Calculated properties

r2SCAN gives orthorhombic rubidium difluorophosphate (RbPO₂F₂) (#62) a theoretical band gap of 6.17 eV.
HSE06 gives orthorhombic VO(SO₄)·5H₂O (#31) a theoretical band gap of 4.88 eV.
HSE06 predicts that Ag2SeS3 (Cc) has a theoretical band gap of 2.28 eV.
HSE06 predicts that orthorhombic CsSr₂PuO₅ (#71) has a theoretical band gap of 2.89 eV.
HSE06 gives tetragonal K₃MnCl₇ (#127) a theoretical band gap of 2.08 eV.
HSE06 gives CaUMo4O16 (P2/c) a theoretical band gap of 3.91 eV.
r2SCAN+U gives LiPuO4 (P21/c) a theoretical band gap of 1.89 eV.
HSE06 gives monoclinic Rb₃K₂InCl₆ (#12) a theoretical band gap of 4.25 eV.
HSE06 gives rhombohedral YScTeS (#160) a theoretical band gap of 0.00 eV.
r2SCAN+rVV10 predicts that monoclinic Ba₄Te₂SeS (#10) has a theoretical band gap of 1.91 eV.
r2SCAN gives tetragonal LaPd₂Zn₄ (#136) a theoretical band gap of 0.00 eV.
r2SCAN gives Ca8Mg2In (Imm2) a theoretical band gap of 0.00 eV.
r2SCAN+rVV10 gives monoclinic C₅H₅CuIN₃O₂ (#14) a theoretical band gap of 0.45 eV.
HSE06 predicts that monoclinic Li₂PbSiSe₄ (#8) has a theoretical band gap of 2.44 eV.
r2SCAN+rVV10 gives monoclinic KAg₂AsSe₃S (#8) a theoretical band gap of 0.65 eV.
r2SCAN predicts that Y6Ru2In (Immm) has a theoretical band gap of 0.00 eV.
r2SCAN gives triclinic Hf₂ON₂ (#1) a theoretical band gap of 2.34 eV.
HSE06 predicts that monoclinic Al₂Te₅ (#12) has a theoretical band gap of 1.43 eV.
HSE06 gives tetragonal FrAgF₃ (#140) a theoretical band gap of 2.12 eV.
HSE06 gives monoclinic BiInS₂ (#15) a theoretical band gap of 0.00 eV.
HSE06 gives monoclinic C₇H₅F₂NO (#4) a theoretical band gap of 4.80 eV.
r2SCAN gives LaAg2 (Imma) a theoretical band gap of 0.00 eV.
r2SCAN+rVV10 gives Tl2PtI4 (P4/mmm) a theoretical band gap of 0.94 eV.
HSE06 gives LiMgZnF6 (P42nm) a theoretical band gap of 0.81 eV.